Simulation summary

crystal  symmetry  system  method  polycrystalline shear wave velocity [km s⁻¹]  elastic-constant Debye temperature TD [K]
Al2SbAs  P-4m2  1 + 1 superlattice  GGA-PBE  2.932  324.1
Al4P3As  Amm2  -  PET-OMat-S (machine-learned potential)  4.097  487.6
YLuO3  P3m1  1 + 1 superlattice  GGA-PBE  2.276  323.1
Al3P2As  Cm  -  GFN1-xTB (tight binding)  3.502  418.5